Calculated properties

At the rev-vdW-DF2 level, the band of the O-H stretch of OH bonded to Si (3 modes per cell) at the reacting site before the step O-H* + SiPh(OMe)3 → O-SiPh(OMe)2* + MeOH on α-cristobalite SiO2(101) with 4.9 single silanols per nm² (1.6 nm² cell) shows a mean length of the stretching bonds of 0.976 Å. According to HSE06 on r2SCAN geometries, an O atom (bonded to 3 In and 1 Ga at 1.84 to 2.56 Å) in non-crystalline InGaZnO4 formed by cooling at 270 kelvin per picosecond (defect-free, quenched sample 1) (remark: such values missed their lab check; a learned potential made the glass) has a quadrupole coupling C_Q of ¹⁷O of 2.87 MHz.